Calculated properties

gas-phase reaction MoH2Cp2 + Si(NH2)4 → MoH(NH2)Cp2 + SiH(NH2)3, second reactant: a molecular model of an amino group; surface modeled: silicon nitride | PBE0-D3(BJ)//ωB97X-D3(BJ) (remark: not checked against measurements) | enthalpy of the singlet transition state relative to the separated reactants at 298 K: 212.4 kJ/mol